Calculated properties

SrHfSb (I4/mmm, No. 139) was studied in DFT (r2SCAN), where its mean atomic volume equals 29 Å³ per atom.
Within M06-2X, Al4P2AsSb (Amm2) (-0.75% biaxial strain in the (001) plane) is found to have a computed band gap of 3.2 eV.
In2GaAl2As5 (I-4m2, No. 119) was studied in hybrid DFT (HSE06), where its computed band gap equals 1.3 eV.
GaInAsBi (P3m1, No. 156) was studied in DFT (LDA), where its formation energy from the elements equals -0.1 eV atom⁻¹.
BaCaLa2Ir (P4/mmm, No. 123) was studied in hybrid DFT (HSE06) (remark: doubtful: it includes the strain energy of another functional's geometry), where its formation energy from the elements equals -0.4 eV atom⁻¹.
EuNiGe3 (I4mm, No. 107) was studied in hybrid DFT (HSE06) (remark: without LO-TO splitting), where its highest phonon wavenumber at q = 0 (without LO–TO splitting) equals 248 cm-1.
Ag7Sn (Fm-3m) (+1% biaxial strain in the (111) plane) was studied in r²SCAN+SOC, where its mean atomic volume equals 18 Å³ per atom.
Within PET-OMat-S (machine-learned potential), In4GaSb5 (Imm2, No. 44) is found to have a mean atomic volume of 35 Å³ per atom.
K2SnH6 (P-3m1, No. 164) was studied in OFR2, where its computed Eg^dir equals 1.468 eV.
Within r²SCAN+SOC, Ti5Ga (Cmmm, No. 65) is found to have a mean density of states in a window of roughly ±0.2 eV centred on EF of 1.190 states/eV per atom.
V3Cr2 (Fmmm, No. 69) was studied in hybrid DFT (HSE06) (remark: doubtful: it relaxed to a cell whose proportions differ from the given one's by over 8%), where its mean atomic volume equals 12 Å³ per atom.
NbSnS2Se2 (P-3m1, No. 164) (+1.2% biaxial strain in the (0001) plane) was studied in rVV10, where its lowest q = 0 optical phonon frequency ν_opt (minus sign if imaginary) equals 30.85 cm-1.